DFT results

With rev-vdW-DF2, we obtain for the reaction Al(hfac)(CH3)* → Al(hfac)* + CH3* on Al/Cu-terminated η2-CuAl(001) (axes b < c < a) (hfac: hexafluoroacetylacetonate) a transition-state Al–C bond length for the bond being broken of 2.78 Å, a ν‡ (magnitude of the imaginary frequency, fixed slab) of 55 1/cm, a q_ads(TS), net Bader charge of -1.35 e and a ZPE(TS) − ZPE(reactant state) of -0.04 eV.